First-principles data

Crystal & Symmetry & System & Method & Result \\
\hline
hexagonal GePd$_2$ & P-62m & valence-band holes & HSE06+SOC & Seebeck coefficient at 900 K (doping 1e+18 per cm³) 8 μV/K; Seebeck coefficient at 900 K (doping 1e+19 per cm³) 8 μV/K; Seebeck coefficient at 900 K (doping 1e+20 per cm³) 8 μV/K; Seebeck coefficient at 900 K (doping 1e+21 per cm³) 9 μV/K \\
half-Heusler BiNiY & - & valence-band holes & HSE06+SOC & Seebeck coefficient at 900 K (doping 1e+18 per cm³) -14 μV/K; Seebeck coefficient at 900 K (doping 1e+19 per cm³) 12 μV/K; Seebeck coefficient at 900 K (doping 1e+20 per cm³) 125 μV/K \\